DFT results

* NaCdPbSb (F$\bar{4}$3m): HSE06 (remark: doubtful: it includes the strain energy of another functional's geometry) heat of formation -0.08 eV atom⁻¹
* MgMn$_{5}$Te$_{6}$ (P3m1): SevenNet-0 (machine-learned potential) heat of formation -0.24 eV atom⁻¹
* In2KRbP2O (I4mm): RPA@r²SCAN heat of formation -0.65 eV atom⁻¹
* Nb$_{4}$AlC$_{3}$ MAX phase: MACE-MPA-0 (machine-learned potential) heat of formation -0.58 eV atom⁻¹
* ZrCrGe (I4/mmm): PBEsol (remark: not the ground state; doubtful) heat of formation -0.53 eV atom⁻¹
* Sc6MnAs2 (P-62m): r2SCAN heat of formation -0.73 eV atom⁻¹
* SrNi2Sn2 (I4/mmm): SevenNet-0 (machine-learned potential) heat of formation -0.42 eV atom⁻¹
* Tl2GaAl2N5 (I-4m2): PET-OMat-S+D3(BJ) (machine-learned potential) heat of formation -0.34 eV atom⁻¹
* RaPbCl6 (R-3): HSE06 heat of formation -1.39 eV atom⁻¹
* MoHfSe3Te (P3m1, no. 156): HSE06 (remark: doubtful: it includes the strain energy of another functional's geometry) heat of formation -0.81 eV atom⁻¹
* Co$_{3}$RuAl$_{4}$ (Im$\bar{3}$m): MACE-MPA-0 (machine-learned potential) heat of formation -0.63 eV atom⁻¹
* Ti$_{2}$Mo$_{3}$ (R$\bar{3}$m): r²SCAN-L (remark: doubtful: it includes the strain energy of another functional's geometry) heat of formation -0.14 eV atom⁻¹
* CaNbS3 (Pm-3m): rMS-RPBEl heat of formation -1.09 eV atom⁻¹
* ZnCdHg$_{3}$S$_{2}$Te$_{3}$ (Pm): SOGGA heat of formation -0.24 eV atom⁻¹
* KBa$_{2}$O$_{6}$Br (R$\bar{3}$): HSE06 heat of formation -1.37 eV atom⁻¹
* CoAu$_{5}$Al$_{2}$Bi$_{2}$ (P3m1): WC (remark: doubtful: it includes the strain energy of another functional's geometry) heat of formation 0.08 eV atom⁻¹
* HfNbCS (P$\bar{3}$m1): PBEsol heat of formation -1.20 eV atom⁻¹
* YSc$_{4}$Pt$_{5}$ (P4/mmm): vdW-DF2 (remark: doubtful: it includes the strain energy of another functional's geometry) heat of formation -1.26 eV atom⁻¹
* Sb3Cl14Br (I4/m): r²SCAN+rVV10 (remark: doubtful: it includes the strain energy of another functional's geometry) heat of formation -0.79 eV atom⁻¹
* ScZr$_{2}$As (Cmcm): MACE-MPA-0 (machine-learned potential) heat of formation -0.72 eV atom⁻¹
* In$_{2}$F$_{3}$ (C2/m): r2SCAN heat of formation -2.26 eV atom⁻¹
* Pt$_{2}$Co$_{3}$ (P$\bar{3}$m1): PBEsol heat of formation 0.40 eV atom⁻¹
* Y$_{2}$Ga$_{2}$Ge$_{2}$N (I4/mmm): TPSS (remark: doubtful: it includes the strain energy of another functional's geometry) heat of formation -0.59 eV atom⁻¹
* B$_{6}$P$_{3}$AsSb$_{2}$ (P3m1): r2SCAN heat of formation -0.01 eV atom⁻¹
* Hf2OsPdP2 (P-4m2): PET-OMat-S (machine-learned potential) heat of formation -0.65 eV atom⁻¹
* CeCu2Sn2 (I4/mmm): r2SCAN (remark: doubtful: the cells may be in different spin or electronic states, so their differences needn't come from the stated change) heat of formation -0.43 eV atom⁻¹
* AlSBr (R3m): MS0 (remark: doubtful: it includes the strain energy of another functional's geometry) heat of formation -1.24 eV atom⁻¹
* Ir4Ag3 (I4/mmm): SevenNet-l3i5 (machine-learned potential) heat of formation 0.14 eV atom⁻¹
* BiO2 (Fm-3m): MACE-MPA-0 (machine-learned potential) heat of formation -1.08 eV atom⁻¹
* MgBeSi2P4 (I-4): r2SCAN heat of formation -0.44 eV atom⁻¹
* SiC (P$\bar{4}$m2): HSE06 (remark: doubtful: it includes the strain energy of another functional's geometry) heat of formation 0.61 eV atom⁻¹ [experimental value: SiC (phase not stated): formation enthalpy -65.3 kJ/mol (298 K, marked uncertain)]
* Ag$_{5}$Sn$_{2}$ (P4/mmm): optB86b-vdW heat of formation 0.07 eV atom⁻¹